Simulation summary

compound & space group & method & B0 [GPa] & experimental value \\
\hline
Ni2GeO4 & Fd-3m, #227 & DFT (r2SCAN) & 210 & bulk modulus = 203 GPa \\
Co2HfGa & Fm-3m & DFT (r2SCAN) & 164 & - \\
LiCd3 & P6_3/mmc, #194 & DFT (r2SCAN) & 49 & - \\
AgRhTe4 & P2_1/c, #14 & r2SCAN+rVV10 & 74 & - \\
CePd7Au4 & P-1, #2 & DFT (r2SCAN) & 156 & - \\
Mn2ScO5 & Cmcm, #63 & DFT (r2SCAN) & 164 & - \\
Mg16Hf7ZrO32 & C2/m & DFT (r2SCAN) & 143 & - \\
Au(SO2)(AsF6) & P2_1/c, #14 & DFT (r2SCAN) & 8 & - \\
Hf5Sn4 & P6_3/mcm, #193 & r2SCAN+rVV10 & 122 & - \\
ScZrN2 & P6_3/mmc, #194 & DFT (r2SCAN) & 234 & - \\
Sc2S5O13 & P-1 & r2SCAN+rVV10 & 35 & - \\
Y7NbMo8F48 & P-1, #2 & r2SCAN+U & 7 & - \\
Ti15WSi16 & Cm & DFT (r2SCAN) & 161 & - \\
ScZr4N4 & I4/m, #87 & DFT (r2SCAN) & 204 & - \\
Hf4TiN6 & Cmcm, #63 & DFT (r2SCAN) & 236 & - \\
Tl3VSe2S2 & Fmm2 & r2SCAN+rVV10 & 29 & - \\
YFe10Si2 & C2/m, #12 & DFT (r2SCAN) & 130 & - \\
Ta4GaB & P4/nbm, #125 & DFT (r2SCAN) & 228 & - \\
LaNiAsO & P4/nmm, #129 & DFT (r2SCAN) & 95 & - \\
LiSrIn4 & Immm & r2SCAN+rVV10 & 41 & - \\
MgBeO2 & I-42d, #122 & DFT (r2SCAN) & 164 & - \\
Ni5Cu7 & Cmmm & DFT (r2SCAN) & 187 & - \\
anti-Ruddlesden–Popper Ca4As2O & - & DFT (r2SCAN) & 62 & - \\
Co3Sn5Si & C2/m, #12 & DFT (r2SCAN) & 84 & - \\
TiMo7 & P4/mmm, #123 & DFT (r2SCAN) & 252 & - \\
InSn2Bi & I-42d, #122 & r2SCAN+rVV10 & 39 & - \\
CrGe3S8F48 & C2/m, #12 & r2SCAN+rVV10 & 18 & - \\
Li5BrCl4 & R-3m, #166 & DFT (r2SCAN) & 33 & - \\
SnVO4 & I4_1md, #109 & r2SCAN+U+rVV10 & 231 & - \\
Cu4Te5Se & Pmmn, #59 & DFT (r2SCAN) & 58 & - \\
PrRh2Zn4 & I4/mmm, #139 & DFT (r2SCAN) & 129 & - \\
Ag3ZnF6 & P2_1/c, #14 & DFT (r2SCAN) & 73 & - \\